Simulation summary

Within PET-OMAD-S (machine-learned potential), RuZr5N5 [C2/m] is found to have an average volume per atom of 12.4 A^3/atom.